r²SCAN predicts that Hf3NbSi4As4 (Pmma, orthorhombic) has a volume per atom of 17.3 Å³ per atom. r²SCAN gives the (10-12) surface of Mo2N (P63/mmc) an E_vac − EF of 4.20 eV. In the lab, Mo2N (phase not stated) shows a work function of 5.33 eV.